Within PBEsol, Ca2AuO2Cl (R-3m) is found to have an elastic tensor component C44 of 17.10 GPa, a Poisson's ratio (Hill) of 0.344, a vL (polycrystal) of 4.301 km s⁻¹, a speed of sound (shear waves, polycrystal) of 2.098 km s⁻¹ and a Debye characteristic temperature from elastic data of 265.4 K.
Within PET-OMAD-S (machine-learned potential), Mg₆Pd₂Zn (P3̄m1, no. 164) is found to have an elastic tensor component C44 of 18.32 GPa, a Poisson's ratio (Hill) of 0.336, a vL (polycrystal) of 4.604 km s⁻¹, a speed of sound (shear waves, polycrystal) of 2.288 km s⁻¹ and a Debye characteristic temperature from elastic data of 294.2 K.
Within SevenNet-l3i5 (machine-learned potential), Al₄Zr₂TiO₁₂ (R3̄, no. 148) is found to have an elastic tensor component C44 of 110.2 GPa, a highest zone-center phonon frequency of the computed cell of 764.1 cm⁻¹, a mixing enthalpy with respect to R3̄ Al₄Ti₃O₁₂ and R3̄ Al₄Zr₃O₁₂ of 33.86 meV per atom, a Poisson's ratio (Hill) of 0.285, a vL (polycrystal) of 8.811 km s⁻¹ and a speed of sound (shear waves, polycrystal) of 4.832 km s⁻¹.
InGeTe₃ (P3̄1m, no. 162) was studied in LDA, where its elastic tensor component C44 equals 9.67 GPa and its Poisson's ratio (Hill) equals 0.267.
La₃As₂S (P3̄m1, no. 164) was studied in PET-MAD-S 1.6 (machine-learned potential), where its elastic tensor component C44 equals 56.56 GPa, its Poisson's ratio (Hill) equals 0.233, its vL (polycrystal) equals 4.489 km s⁻¹, its speed of sound (shear waves, polycrystal) equals 2.649 km s⁻¹ and its Debye characteristic temperature from elastic data equals 287.7 K.
RbFeO₆I (P312, no. 149) was studied in CHGNet 0.3.0+D3(BJ) (machine-learned potential), where its elastic tensor component C44 equals 12.69 GPa, its Poisson's ratio (Hill) equals 0.400, its vL (polycrystal) equals 3.687 km s⁻¹, its speed of sound (shear waves, polycrystal) equals 1.506 km s⁻¹ and its Debye characteristic temperature from elastic data equals 202.1 K.
Within PET-OMAD-S (machine-learned potential), TaNb3Ru4 (P4/mmm) is found to have an elastic tensor component C44 of 58.25 GPa, a Poisson's ratio (Hill) of 0.370, a vL (polycrystal) of 5.253 km s⁻¹, a speed of sound (shear waves, polycrystal) of 2.384 km s⁻¹ and a Debye characteristic temperature from elastic data of 320.7 K.
Ti3Cu3S8 (R-3m) was studied in PET-MAD-S 1.6 (machine-learned potential), where its elastic tensor component C44 equals 17.80 GPa, its Poisson's ratio (Hill) equals 0.365, its vL (polycrystal) equals 5.667 km s⁻¹, its speed of sound (shear waves, polycrystal) equals 2.616 km s⁻¹ and its Debye characteristic temperature from elastic data equals 336.5 K.
Sc₄MoAl₃ (I4/mmm, no. 139) was studied in HSE06, where its elastic tensor component C44 equals 85.66 GPa and its Poisson's ratio (Hill) equals 0.234.
Ge₃Si₂C (P3m1, no. 156) was studied in PET-OMAD-S (machine-learned potential), where its elastic tensor component C44 equals 47.57 GPa, its Poisson's ratio (Hill) equals 0.264, its HV (empirical estimate) equals 7.677 GPa, its vL (polycrystal) equals 6.013 km s⁻¹, its speed of sound (shear waves, polycrystal) equals 3.405 km s⁻¹ and its Debye characteristic temperature from elastic data equals 429.7 K.
MoRh₆Ga (P4/mmm, no. 123) was studied in PET-MAD-S 1.6 (machine-learned potential), where its elastic tensor component C44 equals 156.7 GPa, its Poisson's ratio (Hill) equals 0.295, its vL (polycrystal) equals 5.684 km s⁻¹, its speed of sound (shear waves, polycrystal) equals 3.063 km s⁻¹ and its Debye characteristic temperature from elastic data equals 423.8 K.
Within MACE-MPA-0 (machine-learned potential), Hf₆VSb₂ (P6̄2m, no. 189) is found to have an elastic tensor component C44 of 70.60 GPa, a highest zone-center phonon frequency of the computed cell of 166.4 cm⁻¹, a Poisson's ratio (Hill) of 0.310, a vL (polycrystal) of 3.704 km s⁻¹, a speed of sound (shear waves, polycrystal) of 1.945 km s⁻¹ and a Debye characteristic temperature from elastic data of 234.2 K.
Within MACE-MPA-0 (machine-learned potential), Cs4RhO4 (I4/m) (remark: not the ground state) is found to have an elastic tensor component C44 of 3.40 GPa, a Poisson's ratio (Hill) of 0.361, a vL (polycrystal) of 2.618 km s⁻¹, a speed of sound (shear waves, polycrystal) of 1.221 km s⁻¹ and a Debye characteristic temperature from elastic data of 138.8 K.
NbW₈ (I4/mmm, no. 139) was studied in PET-OMat-S (machine-learned potential), where its elastic tensor component C44 equals 113.8 GPa, its Poisson's ratio (Hill) equals 0.305, its vL (polycrystal) equals 5.029 km s⁻¹, its speed of sound (shear waves, polycrystal) equals 2.666 km s⁻¹ and its Debye characteristic temperature from elastic data equals 349.3 K.
YNi2Zn4 (I4/mmm) was studied in PET-OMat-S (machine-learned potential), where its elastic tensor component C44 equals 40.30 GPa, its Poisson's ratio (Hill) equals 0.307, its vL (polycrystal) equals 4.698 km s⁻¹, its speed of sound (shear waves, polycrystal) equals 2.481 km s⁻¹ and its Debye characteristic temperature from elastic data equals 335.4 K.
RhPt₄Cu₇ (P3̄m1, no. 164) was studied in MACE-MPA-0 (machine-learned potential), where its elastic tensor component C44 equals 56.13 GPa and its Poisson's ratio (Hill) equals 0.334.
Cs₂SnF₆ (cesium hexafluorostannate) (Fm3̄m, no. 225) was studied in HSE06, where its elastic tensor component C44 equals 4.84 GPa and its Poisson's ratio (Hill) equals 0.322.
Within PET-MAD-S 1.6 (machine-learned potential), Hf₂TaRu (P4/mmm, no. 123) is found to have an elastic tensor component C44 of 97.06 GPa, a Poisson's ratio (Hill) of 0.280, a vL (polycrystal) of 4.173 km s⁻¹, a speed of sound (shear waves, polycrystal) of 2.306 km s⁻¹ and a Debye characteristic temperature from elastic data of 289.7 K.
Within MACE-MPA-0 (machine-learned potential), Mg₃ScNi₄ (P4/mmm, no. 123) is found to have an elastic tensor component C44 of 54.19 GPa, a Poisson's ratio (Hill) of 0.305, a vL (polycrystal) of 5.277 km s⁻¹, a speed of sound (shear waves, polycrystal) of 2.793 km s⁻¹ and a Debye characteristic temperature from elastic data of 380.2 K.
Al₂Te₅ (I4/m, no. 87) was studied in r²SCAN, where its elastic tensor component C44 equals 17.23 GPa, its Poisson's ratio (Hill) equals 0.066, its vL (polycrystal) equals 2.763 km s⁻¹, its speed of sound (shear waves, polycrystal) equals 1.883 km s⁻¹ and its Debye characteristic temperature from elastic data equals 190.2 K.
Mn₄AlSnC₂ (P6̄m2, no. 187) was studied in SevenNet-0 (machine-learned potential) (remark: not the ground state), where its elastic tensor component C44 equals 31.49 GPa, its Poisson's ratio (Hill) equals 0.412, its vL (polycrystal) equals 5.844 km s⁻¹, its speed of sound (shear waves, polycrystal) equals 2.264 km s⁻¹ and its Debye characteristic temperature from elastic data equals 334.9 K.
InAl₄N₂P₃ (R3m, no. 160) was studied in SevenNet-l3i5 (machine-learned potential), where its elastic tensor component C44 equals 30.23 GPa, its Poisson's ratio (Hill) equals 0.361, its HV (empirical estimate) equals 4.056 GPa, its vL (polycrystal) equals 6.140 km s⁻¹, its speed of sound (shear waves, polycrystal) equals 2.861 km s⁻¹ and its Debye characteristic temperature from elastic data equals 370.2 K.
Ti₂NbSb (P4/mmm, no. 123) was studied in PET-OMat-S (machine-learned potential), where its elastic tensor component C44 equals 55.40 GPa, its Poisson's ratio (Hill) equals 0.306, its vL (polycrystal) equals 5.303 km s⁻¹, its speed of sound (shear waves, polycrystal) equals 2.806 km s⁻¹ and its Debye characteristic temperature from elastic data equals 354.4 K.
Within PET-OMat-S (machine-learned potential), SrScPt₂Ga₂ (P3̄m1, no. 164) is found to have an elastic tensor component C44 of 20.94 GPa, a Poisson's ratio (Hill) of 0.350, a vL (polycrystal) of 3.523 km s⁻¹, a speed of sound (shear waves, polycrystal) of 1.691 km s⁻¹ and a Debye characteristic temperature from elastic data of 205.0 K.